## rock-salt BrNa (Fm-3m), (110) surface, terminated by a half layer of BrNa over BrNa, from the bulk band edges
r2SCAN+rVV10 results
VBM depth below vacuum: 6.61 eV